Crystal	Space group	Case	Functional	Smallest principal electron effective mass (G₀W₀) [m_e]	G₀W₀ conduction-band effective mass in the heavy-mass direction [m_e]	Assured electron DOS mass mde from one-shot GW [m_e]	Nv*K* (electrons, G_0W_0)	Assured Nv*K* for electrons from one-shot GW
Al3SiCN3	Pm	start: r²SCAN, carriers: electrons	G0W0@r2SCAN	0.37	0.51	0.65	2	2